r2SCAN meta-GGA gives CaCu2Ga2 [No. 139] a colour CIELAB (L*) of 86, a colour CIELAB (a*) of -4, a colour CIELAB (b*) of 8 and a colour CIELAB (C*) of 9.
r2SCAN meta-GGA predicts that Zr10Si7 [No. 162] has a colour CIELAB (L*) of 74, a colour CIELAB (a*) of 0.00, a colour CIELAB (b*) of 2 and a colour CIELAB (C*) of 2.
r2SCAN+rVV10 predicts that SrNiSb [No. 187] has a colour CIELAB (L*) of 72, a colour CIELAB (a*) of -12, a colour CIELAB (b*) of 24 and a colour CIELAB (C*) of 27.
r2SCAN meta-GGA gives Sr3RhTi2O9 [P4/mmm] a colour CIELAB (L*) of 49, a colour CIELAB (a*) of 4, a colour CIELAB (b*) of -9 and a colour CIELAB (C*) of 10.
r2SCAN meta-GGA predicts that Mn3Ni [No. 194] has a colour CIELAB (L*) of 79, a colour CIELAB (a*) of 1, a colour CIELAB (b*) of -2 and a colour CIELAB (C*) of 2.
r2SCAN meta-GGA gives MnPdPt2 [No. 123] a colour CIELAB (L*) of 81, a colour CIELAB (a*) of 0.00, a colour CIELAB (b*) of -3 and a colour CIELAB (C*) of 3.
r2SCAN meta-GGA predicts that Ca4Cu2Al3 [No. 12] has a colour CIELAB (L*) of 82, a colour CIELAB (a*) of 2, a colour CIELAB (b*) of 6 and a colour CIELAB (C*) of 7.
r2SCAN meta-GGA gives EuPb3 [No. 221] a colour CIELAB (L*) of 91, a colour CIELAB (a*) of 1, a colour CIELAB (b*) of 3 and a colour CIELAB (C*) of 3.
r2SCAN+rVV10 predicts that In8SbAs7 [No. 216] has a colour CIELAB (L*) of 70, a colour CIELAB (a*) of -1, a colour CIELAB (b*) of 5 and a colour CIELAB (C*) of 5.
r2SCAN meta-GGA predicts that Nb2Ni9Zn [No. 123] has a colour CIELAB (L*) of 84, a colour CIELAB (a*) of 0.00, a colour CIELAB (b*) of 0.00 and a colour CIELAB (C*) of 0.00.
r2SCAN meta-GGA predicts that Ca2AuGe2Si [Fmmm] has a colour CIELAB (L*) of 72, a colour CIELAB (a*) of -4, a colour CIELAB (b*) of -4 and a colour CIELAB (C*) of 5.
r2SCAN meta-GGA gives Y2IrCu [No. 225] a colour CIELAB (L*) of 69, a colour CIELAB (a*) of 5, a colour CIELAB (b*) of -1 and a colour CIELAB (C*) of 5.
r2SCAN meta-GGA gives Sc3NiRh2Ga3 [P-62m] a colour CIELAB (L*) of 77, a colour CIELAB (a*) of -4, a colour CIELAB (b*) of -1 and a colour CIELAB (C*) of 4.
r2SCAN meta-GGA predicts that Sc5RuIn4 [No. 123] has a colour CIELAB (L*) of 76, a colour CIELAB (a*) of -1, a colour CIELAB (b*) of 0.00 and a colour CIELAB (C*) of 1.
r2SCAN meta-GGA gives Rh2Ir2Pt [P-3m1] a colour CIELAB (L*) of 90, a colour CIELAB (a*) of 0.00, a colour CIELAB (b*) of 4 and a colour CIELAB (C*) of 4.
r2SCAN meta-GGA gives CuAu6 [P4/mmm] a colour CIELAB (L*) of 82, a colour CIELAB (a*) of 3, a colour CIELAB (b*) of 8 and a colour CIELAB (C*) of 8.
r2SCAN meta-GGA gives Pd4InBi [No. 12] a colour CIELAB (L*) of 82, a colour CIELAB (a*) of 0.00, a colour CIELAB (b*) of 10 and a colour CIELAB (C*) of 10.
r2SCAN meta-GGA gives CaLaNi2Ge4 [No. 38] a colour CIELAB (L*) of 72, a colour CIELAB (a*) of 0.00, a colour CIELAB (b*) of 4 and a colour CIELAB (C*) of 4.
r2SCAN meta-GGA gives Sr4InGa3 [No. 25] a colour CIELAB (L*) of 72, a colour CIELAB (a*) of -1, a colour CIELAB (b*) of 0.00 and a colour CIELAB (C*) of 1.
r2SCAN meta-GGA predicts that Au3In2Sn [No. 71] has a colour CIELAB (L*) of 94, a colour CIELAB (a*) of -1, a colour CIELAB (b*) of -1 and a colour CIELAB (C*) of 1.
r2SCAN meta-GGA predicts that Rh5Cu5B2 [No. 216] has a colour CIELAB (L*) of 82, a colour CIELAB (a*) of 0.00, a colour CIELAB (b*) of 2 and a colour CIELAB (C*) of 2.
r2SCAN meta-GGA gives Sr2Rh3IrGe4 [No. 115] a colour CIELAB (L*) of 71, a colour CIELAB (a*) of 4, a colour CIELAB (b*) of -2 and a colour CIELAB (C*) of 4.
r2SCAN+rVV10 gives CsLuAgTe3 [No. 63] a colour CIELAB (L*) of 46, a colour CIELAB (a*) of -3, a colour CIELAB (b*) of -16 and a colour CIELAB (C*) of 17.
r2SCAN meta-GGA gives Sc3Ru2Zn [No. 123] a colour CIELAB (L*) of 73, a colour CIELAB (a*) of 0.00, a colour CIELAB (b*) of 2 and a colour CIELAB (C*) of 2.
r2SCAN meta-GGA gives TiV5C6 [C2/m] a colour CIELAB (L*) of 78, a colour CIELAB (a*) of -6, a colour CIELAB (b*) of 1 and a colour CIELAB (C*) of 6.
r2SCAN meta-GGA predicts that La2Rh3Al9 [No. 63] has a colour CIELAB (L*) of 78, a colour CIELAB (a*) of 0.00, a colour CIELAB (b*) of 0.00 and a colour CIELAB (C*) of 0.00.
r2SCAN meta-GGA predicts that CaLaMgIn [No. 216] has a colour CIELAB (L*) of 85, a colour CIELAB (a*) of -5, a colour CIELAB (b*) of 1 and a colour CIELAB (C*) of 5.
r2SCAN meta-GGA predicts that La2Ag4Al5 [No. 71] has a colour CIELAB (L*) of 80, a colour CIELAB (a*) of 0.00, a colour CIELAB (b*) of -1 and a colour CIELAB (C*) of 1.
r2SCAN meta-GGA predicts that PuNi5 [No. 191] has a colour CIELAB (L*) of 84, a colour CIELAB (a*) of -3, a colour CIELAB (b*) of 4 and a colour CIELAB (C*) of 5.
r2SCAN meta-GGA gives DyPd2Ge [No. 62] a colour CIELAB (L*) of 78, a colour CIELAB (a*) of -2, a colour CIELAB (b*) of 6 and a colour CIELAB (C*) of 7.
r2SCAN meta-GGA predicts that Ba3Ag2Ga2 [C2/m] has a colour CIELAB (L*) of 74, a colour CIELAB (a*) of 2, a colour CIELAB (b*) of 8 and a colour CIELAB (C*) of 8.
r2SCAN meta-GGA predicts that Sc6SnP2S3 [No. 12] has a colour CIELAB (L*) of 67, a colour CIELAB (a*) of 0.00, a colour CIELAB (b*) of 3 and a colour CIELAB (C*) of 3.